Calculated properties

According to r2SCAN, Nd2Si2O7 (C2/m) has a heat of formation of -3.4 eV/atom.
At the r²SCANh level, BaHgS2 (Pmc21) shows a magnetic moment of 0.0 μB per atom.